Calculated properties

Task: estimate the ωB97M-V/SMD//B3LYP-D4 with 12 explicit outer waters and a learned potential's vibrations result for the aqueous conversion of [Ga(C2H7O7P2)(H2O)4]²⁺ (octahedral, singlet, ligand bound by 2 phosphoryl O, protonated at alcohol O and phosphoryl O ×3) to [Ga(C2H7O7P2)(H2O)5]²⁺ (octahedral, singlet, ligand bound by 1 phosphoryl O, protonated at alcohol O and phosphoryl O ×3) (balanced by liquid water; ligand, in any protonation state: 1-hydroxyethane-1,1-diphosphonate) (remark: not checked against measurements; unsure by about 10 kJ/mol).
Answer: standard Gibbs energy change (ΔG°, 25 °C) 21.0 kJ mol⁻¹

Task: estimate the LC-ωPBE-D3(BJ)/SMD//B3LYP-D4 with no outer waters result for the aqueous conversion of [RuO(HO2)(O2)(OH)(H2O)] (trigonal bipyramidal, triplet, ligand bound by 2 O, protonated at O) to [RuO(O2)2(H2O)3] (octahedral, triplet, ligand bound by 2 O) (balanced by liquid water; ligand, in any protonation state: peroxide) (remark: not checked against measurements; a ligand is largely a radical, so the oxidation state is only formal).
Answer: standard Gibbs energy change (ΔG°, 25 °C) 22.0 kJ mol⁻¹

Task: estimate the ωB97M-V/SMD//B3LYP-D4 with no outer waters result for the aqueous conversion of [MoO3(C6H4NO2)(H2O)]⁻ (distorted octahedral, singlet, ligand bound by 1 carboxyl O and 1 ring N) to [MoO3(C6H4NO2)]⁻ (trigonal bipyramidal, singlet, ligand bound by 1 carboxyl O and 1 ring N) (balanced by liquid water; ligand, in any protonation state: picolinate) (remark: not checked against measurements).
Answer: standard Gibbs energy change (ΔG°, 25 °C) -3.8 kJ mol⁻¹

Q: What does ωB97M-V/SMD//B3LYP-D4 with no outer waters give for the aqueous conversion of [Zn(CH2N5)2(H2O)4] (octahedral, singlet, ligand bound by 2 ring N) to [Zn(CH2N5)2(H2O)3] (trigonal bipyramidal, singlet, ligand bound by 2 ring N) (balanced by liquid water; ligand, in any protonation state: 5-aminotetrazolate) (remark: not checked against measurements)?
A: The standard Gibbs energy change (ΔG°, 25 °C) is -3.8 kJ mol⁻¹.

Q: What does LC-ωPBE-D3(BJ)/SMD//B3LYP-D4 with no outer waters give for the aqueous conversion of [Co(C2H5O7P2)(H2O)4]⁻ (octahedral, quartet, ligand bound by 2 phosphoryl O, protonated at alcohol O and phosphoryl O) to [Co(C2H5O7P2)(H2O)3]⁻ (trigonal bipyramidal, quartet, ligand bound by 2 phosphoryl O, protonated at alcohol O and phosphoryl O) (balanced by liquid water; ligand, in any protonation state: 1-hydroxyethane-1,1-diphosphonate) (remark: not checked against measurements)?
A: The standard Gibbs energy change (ΔG°, 25 °C) is 2.3 kJ mol⁻¹.

Q: What does LC-ωPBE-D3(BJ)/SMD//B3LYP-D4 with no outer waters give for the aqueous conversion of [Sc(H2O)7]³⁺ (capped octahedral, singlet) to [Sc(H2O)8]³⁺ (square antiprismatic, singlet) (balanced by liquid water) (remark: not checked against measurements)?
A: The standard Gibbs energy change (ΔG°, 25 °C) is 13.4 kJ mol⁻¹.

Task: estimate the PBE0-D3(BJ)/SMD//B3LYP-D4 with no outer waters result for the aqueous conversion of [Zn(C6H4N3)(H2O)5]⁺ (octahedral, singlet, ligand bound by 1 ring N) to [Zn(C6H5N3)(OH)(H2O)3]⁺ (trigonal bipyramidal, singlet, ligand bound by 1 ring N, protonated at ring N) (balanced by liquid water; ligand, in any protonation state: benzotriazole) (remark: not checked against measurements).
Answer: standard Gibbs energy change (ΔG°, 25 °C) 12.6 kJ mol⁻¹

Q: What does ωB97M-V/SMD//B3LYP-D4 with no outer waters give for the aqueous conversion of [Zr(C2H5O2)(OH)3(H2O)] (distorted octahedral, singlet, ligand bound by 1 alcohol O and 1 alcohol OH, protonated at coordinated alcohol O) to [Zr(C2H5O2)(OH)3(H2O)2] (octahedral, singlet, ligand bound by 1 alcohol O, protonated at alcohol O) (balanced by liquid water; ligand, in any protonation state: ethylene glycol) (remark: not checked against measurements)?
A: The standard Gibbs energy change (ΔG°, 25 °C) is 13.4 kJ mol⁻¹.

Q: What does PBE0-D3(BJ)/SMD//B3LYP-D4 with no outer waters give for the aqueous conversion of [Ni(NH3)3(OH)(H2O)2]⁺ (octahedral, triplet) to [Ni(NH3)3(OH)(H2O)]⁺ (square pyramidal, triplet) (balanced by liquid water) (remark: not checked against measurements)?
A: The standard Gibbs energy change (ΔG°, 25 °C) is 0.0 kJ mol⁻¹.

Q: What does ωB97M-V/SMD//B3LYP-D4 with no outer waters give for the aqueous conversion of [Zn(CH2N5)2(H2O)4] (octahedral, singlet, ligand bound by 2 ring N) to [Zn(CH2N5)2(H2O)2] (tetrahedral, singlet, ligand bound by 2 ring N) (balanced by liquid water; ligand, in any protonation state: 5-aminotetrazolate) (remark: not checked against measurements)?
A: The standard Gibbs energy change (ΔG°, 25 °C) is -4.3 kJ mol⁻¹.

Q: What does LC-ωPBE-D3(BJ)/SMD//B3LYP-D4 with no outer waters give for the aqueous conversion of [Ce(C6H5O7)(H2O)6] (capped square antiprismatic, doublet, ligand bound by 1 alcohol OH and 2 carboxyl O, protonated at coordinated alcohol O) to [Ce(C6H5O7)(H2O)5] (dodecahedral, doublet, ligand bound by 1 alcohol OH and 2 carboxyl O, protonated at coordinated alcohol O) (balanced by liquid water; ligand, in any protonation state: citrate) (remark: not checked against measurements)?
A: The standard Gibbs energy change (ΔG°, 25 °C) is -10.1 kJ mol⁻¹.

Q: What does r²SCAN-D4/SMD//B3LYP-D4 with no outer waters give for the aqueous conversion of [CeF(H2O)7]²⁺ (distorted dodecahedral, doublet) to [CeF(H2O)6]²⁺ (pentagonal bipyramidal, doublet) (balanced with H2O(l)) (remark: not checked against measurements; Ce's f orbital was held fixed, which can move it by several kJ/mol)?
A: The standard Gibbs energy change (ΔG°, 25 °C) is 11.1 kJ mol⁻¹.

Task: estimate the ωB97M-V/SMD//B3LYP-D4 with no outer waters result for the aqueous conversion of [Ni(C6H5O3)(H2O)4]⁺ (octahedral, triplet, ligand bound by 1 carbonyl O and 1 phenolic O) to [Ni(C6H5O3)(H2O)5]⁺ (octahedral, triplet, ligand bound by 1 carbonyl O) (balanced by liquid water; ligand, in any protonation state: maltolate) (remark: not checked against measurements).
Answer: standard Gibbs energy change (ΔG°, 25 °C) 35.2 kJ mol⁻¹

Task: estimate the LC-ωPBE-D3(BJ)/SMD//B3LYP-D4 with no outer waters result for the aqueous conversion of [Sr(OH)2(H2O)6] (distorted square antiprismatic, singlet) to [Sr(OH)2(H2O)5] (capped trigonal prismatic, singlet) (balanced with H2O(l)) (remark: not checked against measurements).
Answer: standard Gibbs energy change (ΔG°, 25 °C) -2.0 kJ mol⁻¹

Q: What does LC-ωPBE-D3(BJ)/SMD//B3LYP-D4 with no outer waters give for the aqueous conversion of [GeCl(H2O)2]⁺ (trigonal pyramidal, singlet) to [GeCl(H2O)4]⁺ (square pyramidal, singlet) (balanced with H2O(l)) (remark: not checked against measurements)?
A: The standard Gibbs energy change (ΔG°, 25 °C) is 29.0 kJ mol⁻¹.

Q: What does LC-ωPBE-D3(BJ)/SMD//B3LYP-D4 with no outer waters give for the aqueous conversion of [Zr(H3SiO4)2(OH)2(H2O)3] (pentagonal bipyramidal, singlet, ligand bound by 2 O, protonated at O ×6) to [Zr(H3SiO4)2(OH)2(H2O)] (trigonal bipyramidal, singlet, ligand bound by 2 O, protonated at O ×6) (balanced by liquid water; ligand, in any protonation state: silicate) (remark: not checked against measurements)?
A: The standard Gibbs energy change (ΔG°, 25 °C) is -12.1 kJ mol⁻¹.

Q: What does LC-ωPBE-D3(BJ)/SMD//B3LYP-D4 with no outer waters give for the [Mg(NH3)(OH)(H2O)4]⁺(aq) → [Mg(NH3)(OH)(H2O)3]⁺(aq) step (octahedral → TBP, both in the singlet state) (balanced with H2O(l)) (remark: not checked against measurements)?
A: The standard Gibbs energy change (ΔG°, 25 °C) is 5.8 kJ mol⁻¹.

Q: What does ωB97M-V/SMD//B3LYP-D4 with 12 explicit outer waters and a learned potential's vibrations give for the aqueous conversion of [TiOF(H2O)4]⁺ (octahedral, singlet) to [TiF(OH)2(H2O)3]⁺ (octahedral, singlet) (balanced by liquid water) (remark: not checked against measurements; unsure by about 10 kJ/mol)?
A: The standard Gibbs energy change (ΔG°, 25 °C) is 19.0 kJ mol⁻¹.

Q: What does ωB97M-V/SMD//B3LYP-D4 with no outer waters give for the aqueous conversion of [Hf(NH2O)(OH)(H2O)5]²⁺ (distorted dodecahedral, singlet, ligand bound by 1 O on N and 1 amine N) to [Hf(NH2OH)(OH)2(H2O)4]²⁺ (pentagonal bipyramidal, singlet, ligand bound by 1 O on N, protonated at amine N) (balanced by liquid water; ligand, in any protonation state: hydroxylamine) (remark: not checked against measurements)?
A: The standard Gibbs energy change (ΔG°, 25 °C) is -7.9 kJ mol⁻¹.

Q: What does PBE0-D3(BJ)/SMD//B3LYP-D4 with no outer waters give for the aqueous conversion of [MoO3(C6H4O2)]²⁻ (distorted trigonal bipyramidal, singlet, ligand bound by 2 phenolic O) to [MoO3(C6H4O2)(H2O)]²⁻ (octahedral, singlet, ligand bound by 2 phenolic O) (balanced by liquid water; ligand, in any protonation state: catecholate) (remark: not checked against measurements)?
A: The standard Gibbs energy change (ΔG°, 25 °C) is 14.8 kJ mol⁻¹.

Q: What does LC-ωPBE-D3(BJ)/SMD//B3LYP-D4 with no outer waters give for the aqueous conversion of [CoCl(OH)(H2O)4]⁺ (octahedral, singlet) to [CoCl(OH)(H2O)3]⁺ (trigonal bipyramidal, quintet) (balanced with H2O(l)) (remark: not checked against measurements; a closed shell was kept, though an open one is lower; a species may have a lower form)?
A: The standard Gibbs energy change (ΔG°, 25 °C) is 6.5 kJ mol⁻¹.

Q: What does ωB97M-V/SMD//B3LYP-D4 with 12 explicit outer waters and a learned potential's vibrations give for the aqueous conversion of [Ga(C3H7NO2)(OH)(H2O)4]²⁺ (octahedral, singlet, ligand bound by 1 carboxyl O, protonated at amine N) to [Ga(C3H7NO2)(OH)(H2O)3]²⁺ (octahedral, singlet, ligand bound by 2 carboxyl O, protonated at amine N) (balanced by liquid water; ligand, in any protonation state: β-alaninate) (remark: not checked against measurements; unsure by about 10 kJ/mol)?
A: The standard Gibbs energy change (ΔG°, 25 °C) is 27.0 kJ mol⁻¹.

Q: What does ωB97M-V/SMD//B3LYP-D4 with 12 explicit outer waters and a learned potential's vibrations give for the aqueous conversion of [Ti(C2H7O7P2)(OH)(H2O)3]²⁺ (octahedral, singlet, ligand bound by 2 phosphoryl O, protonated at alcohol O and phosphoryl O ×3) to [Ti(C2H7O7P2)(OH)(H2O)4]²⁺ (pentagonal bipyramidal, singlet, ligand bound by 2 phosphoryl O, protonated at alcohol O and phosphoryl O ×3) (balanced by liquid water; ligand, in any protonation state: 1-hydroxyethane-1,1-diphosphonate) (remark: not checked against measurements; unsure by about 10 kJ/mol)?
A: The standard Gibbs energy change (ΔG°, 25 °C) is 53.0 kJ mol⁻¹.

Q: What does r²SCAN-D4/SMD//B3LYP-D4 with no outer waters give for the aqueous conversion of [Ce(H2PO4)(OH)(H2O)6]²⁺ (dodecahedral, singlet, ligand bound by 1 phosphoryl O, protonated at phosphoryl O ×2) to [Ce(H2PO4)(OH)(H2O)7]²⁺ (tricapped trigonal prismatic, singlet, ligand bound by 1 phosphoryl O, protonated at phosphoryl O ×2) (balanced by liquid water; ligand, in any protonation state: phosphate) (remark: not checked against measurements)?
A: The standard Gibbs energy change (ΔG°, 25 °C) is 7.7 kJ mol⁻¹.

Task: estimate the ωB97M-V/SMD//B3LYP-D4 with no outer waters result for the aqueous conversion of [Cu(C2H3O2)2]⁻ (linear, singlet, ligand bound by 2 carboxyl O) to [Cu(C2H3O2)2(H2O)]⁻ (T-shaped, singlet, ligand bound by 2 carboxyl O) (balanced by liquid water; ligand, in any protonation state: acetate) (remark: not checked against measurements).
Answer: standard Gibbs energy change (ΔG°, 25 °C) 23.6 kJ mol⁻¹

Task: estimate the LC-ωPBE-D3(BJ)/SMD//B3LYP-D4 with no outer waters result for the aqueous conversion of [La(OH)3(H2O)4] (roughly pentagonal bipyramidal, singlet) to [La(OH)3(H2O)] (tetrahedral, singlet) (balanced with H2O(l)) (remark: not checked against measurements).
Answer: standard Gibbs energy change (ΔG°, 25 °C) -30.4 kJ mol⁻¹

Q: What does r²SCAN-D4/SMD//B3LYP-D4 with no outer waters give for the aqueous conversion of [Al(C4H4O4)(H2O)5]⁺ (octahedral, singlet, ligand bound by 1 carboxyl O) to [Al(C4H5O4)(OH)(H2O)4]⁺ (octahedral, singlet, ligand bound by 1 carboxyl O, protonated at carboxyl O) (balanced by liquid water; ligand, in any protonation state: succinate) (remark: not checked against measurements)?
A: The standard Gibbs energy change (ΔG°, 25 °C) is 7.3 kJ mol⁻¹.

Task: estimate the PBE0-D3(BJ)/SMD//B3LYP-D4 with no outer waters result for the aqueous conversion of [Zr(NCS)(OH)3(H2O)2] (distorted octahedral, singlet, ligand bound by 1 N) to [Zr(NCS)(OH)3(H2O)3] (capped octahedral, singlet, ligand bound by 1 N) (balanced by liquid water; ligand, in any protonation state: thiocyanate) (remark: not checked against measurements).
Answer: standard Gibbs energy change (ΔG°, 25 °C) 36.7 kJ mol⁻¹

Q: What does ωB97M-V/SMD//B3LYP-D4 with no outer waters give for the aqueous conversion of [Ce(OH)(H2O)7]³⁺ (dodecahedral, singlet) to [Ce(OH)(H2O)8]³⁺ (tricapped trigonal prismatic, singlet) (balanced by liquid water) (remark: not checked against measurements)?
A: The standard Gibbs energy change (ΔG°, 25 °C) is 13.7 kJ mol⁻¹.

Q: What does ωB97M-V/SMD//B3LYP-D4 with 12 explicit outer waters and a learned potential's vibrations give for the aqueous conversion of [Fe(OH)2(H2O)4] (octahedral, quintet) to [Fe(OH)2(H2O)3] (trigonal bipyramidal, quintet) (balanced with H2O(l)) (remark: not checked against measurements; unsure by about 10 kJ/mol)?
A: The standard Gibbs energy change (ΔG°, 25 °C) is 2.0 kJ mol⁻¹.

Task: estimate the PBE0-D3(BJ)/SMD//B3LYP-D4 with no outer waters result for the aqueous conversion of [Cu(C2H8N2)(H2O)3]²⁺ (square pyramidal, doublet, ligand bound by 2 amine N) to [Cu(C2H8N2)(H2O)2]²⁺ (square planar, doublet, ligand bound by 2 amine N) (balanced by liquid water; ligand, in any protonation state: ethylenediamine) (remark: not checked against measurements).
Answer: standard Gibbs energy change (ΔG°, 25 °C) 12.0 kJ mol⁻¹

Task: estimate the ωB97M-V/SMD//B3LYP-D4 with no outer waters result for the aqueous conversion of [In(CH2N5)(CH3N5)(OH)(H2O)3]⁺ (octahedral, singlet, ligand bound by 2 ring N, protonated at ring N) to [In(CH3N5)2(OH)2(H2O)]⁺ (trigonal bipyramidal, singlet, ligand bound by 2 ring N, protonated at ring N ×2) (balanced by liquid water; ligand, in any protonation state: 5-aminotetrazolate) (remark: not checked against measurements).
Answer: standard Gibbs energy change (ΔG°, 25 °C) 12.1 kJ mol⁻¹